DFT results

monoclinic Fe$_{3}$Co$_{2}$Ni$_{3}$ (#6); DFT-PBE (remark: doubtful: it includes the strain energy of another functional's geometry); energy of mixing ΔE$_{mix}$ (reference states: Fe$_{3}$Co$_{5}$ and Fe$_{3}$Ni$_{5}$, both in space group Amm2) -18.01 meV/atom
monoclinic Fe$_{3}$CoNi$_{4}$ (#6); DFT-PBE (remark: doubtful: it includes the strain energy of another functional's geometry); energy of mixing ΔE$_{mix}$ (reference states: Fe$_{3}$Co$_{5}$ and Fe$_{3}$Ni$_{5}$, both in space group Amm2) -6.957 meV/atom